- DyCu₂Si₂ (I4/mmm): r2SCAN crystallographic density D$_x$ 7.42 g/cc, energy above the convex hull of competing phases -122 meV/atom, Fermi-level density of states 0.23 per eV per atom
- Zn8TeSe2S5 (I-4): r2SCAN crystallographic density D$_x$ 4.71 g/cc, cohesive energy 2.99 eV/atom
- strontium nitride fluoride (I4$_1$/amd): r2SCAN crystallographic density D$_x$ 4.57 g/cc, energy above the convex hull of competing phases 17 meV/atom, cohesive energy 4.36 eV/atom
- Ta$_6$CN$_2$ (P-31m): r2SCAN+rVV10 crystallographic density D$_x$ 15.49 g/cc, energy above the convex hull of competing phases 71 meV/atom, cohesive energy 8.38 eV/atom, Fermi-level density of states 0.40 per eV per atom
- LaYScAlO6 (P42/n): r2SCAN crystallographic density D$_x$ 5.62 g/cc, energy above the convex hull of competing phases 54 meV/atom, cohesive energy 6.96 eV/atom
- CaSc6Bi3 (P4mm): r2SCAN crystallographic density D$_x$ 5.77 g/cc, energy above the convex hull of competing phases 170 meV/atom, cohesive energy 3.78 eV/atom, Fermi-level density of states 0.62 per eV per atom
- TaNbCH (P3m1): r2SCAN crystallographic density D$_x$ 10.81 g/cc, energy above the convex hull of competing phases -7 meV/atom, cohesive energy 6.65 eV/atom, Fermi-level density of states 0.26 per eV per atom
- PbHfO$_4$ (P2$_1$2$_1$2): r2SCAN crystallographic density D$_x$ 9.67 g/cc, energy above the convex hull of competing phases 32 meV/atom, cohesive energy 5.77 eV/atom